DFT results

PET-OMat-S+D3(BJ) (machine-learned potential) predicts that ordered ZrS1.75Se0.25 in Cm has an incompressibility of 42 GPa.
r2SCAN-L gives the point defect Bi_Te (site 3 of 3) in monoclinic tantalum ditelluride in C2/m (substituted fraction x = 1/18) (remark: doubtful: it includes the strain energy of another functional's geometry) an energy of substitution of 1.3 eV.
N12 predicts that AgBiTe2 in R-3m has an average DOS within approximately ±0.4 eV of the Fermi level of 0.212 states/eV per atom.
r²SCAN predicts that Sr4NiO6 in R-3c has a lattice constant a of 9.573 Å and a lattice parameter c of 11.82 Å.
PET-MAD-S 1.6 (machine-learned potential) gives KCaBrI2 in P21/m a volume of 41 A^3/atom.
vdW-DF-cx gives a (110)-oriented surface of Mn-Rh-Ni-Al compound MnRhNiAl in F-43m (8.3 Å thin film) (remark: doubtful: it includes the strain energy of another functional's geometry) an E_surf of 2.3 J/m2.
r2SCAN+D3(BJ) gives Nb3Se2 (niobium selenide) in I4/mmm a volume of 19 A^3/atom.
vdW-DF-cx gives a (10-10)-oriented surface of Al3PAs2 in P6_3mc (3.4 Å thin film) an IP of 5.7 eV.